compound, space group, system, theory, remark, result
amorphous In-Ga-Zn-O (In:Ga:Zn = 4:1:1), -, "H atom (neighbours Ga at 1.65 Å (which has 3 O), In at 2.09 Å (5 O); nearest O at 2.64 and 2.67 Å) at an O vacancy holding one H (charge +1; as H on metal; the missing O was bonded to 2 In, 1 Ga and 1 Zn; nearest metals Ga at 1.9 Å, In at 2.3 Å, Zn at 2.5 Å, In at 2.7 Å and In at 3.9 Å)", LAK on r2SCAN geometries, "such values missed their lab check, which had only other elements; a learned potential made the glass", ²H quadrupole coupling C_Q (eQV_zz/h) 0.071 MHz; asymmetry parameter of the nuclear quadrupole interaction 0.17
Nb, "Im3̄m, #229", "sheared along [11̄0] on (110), cell otherwise free to relax", RPBE, not checked against measurements; in r2SCAN an instability sets in before the peak, shear strain (engineering) at peak stress 21 %
Ni in place of one Si atom 2.3 Å below the Mo/Si-terminated tetragonal MoSi2(110) surface, -, -, rev-vdW-DF2, this method missed its lab check on pure metals, substitutional formation energy referenced to ferromagnetic solid Ni and to solid Si 1.52 eV; segregation energy ΔE_seg referenced to a like site 4.5 Å beneath the surface (negative values favour this site) -0.21 eV
elementary step *TiBr₄ → *TiBr₃ + *Br on Si-terminated C54-TiSi₂(111) in the presence of 8.8 preadsorbed CH₃ per nm², -, A = 1.36 nm², RPBE//rev-vdW-DF2, "the surface itself rearranges; the layer rearranges into a higher form than its reference, and a lower one may exist; may include a further rebuilding of the surface; it binds differently on the clean surface", "TS energy shift, covered minus clean surface, gas-referenced 1.81 eV"